Calculated properties

Compound, Space group, Functional, Remark, ΔH_mix relative to Hf₂Ni₂Au (P4/mbm) and Zr₂Ni₂Au (P4/mbm) [meV/atom]
AuHfNi₂Zr, Cmmm, SCAN+rVV10, doubtful: it includes the strain energy of another functional's geometry, 2.646